First-principles data

According to ωB97X-D3(BJ), gaseous Bi(OH)3 (name: trihydroxobismuth) has a Hirshfeld atomic charge of Bi of 0.73 e and a partial charge per OH ligand by Hirshfeld partitioning of -0.24 e.